First-principles data

| Formula | Symmetry | System | Method | Remark | Initial-state Ti 2p binding-energy shift with respect to the pristine crystal [eV] |
|---|---|---|---|---|---|
| rutile TiO2 | P42/mnm | Ag on Ti's site, charge -3, atom: Ti with 6 O at 1.85 to 2.02 Å, 2.9 Å from the defect | r2SCAN ΔSCF | such values missed their lab check, which had only other elements | -0.40 |